Computed values

Formula & Space group & Theory & Result \\
\hline
Tl3OI & Pm-3m & DFT-PBEsol & E_form -0.44 eV per atom \\
rhombohedral ordered ScTe0.5Se0.5 & R3m & DFT-HSE06 & DOS near E_F (about ±0.2 eV) 0.205 states/eV per atom; ⟨v_F⟩ 2.792 10⁵ m/s \\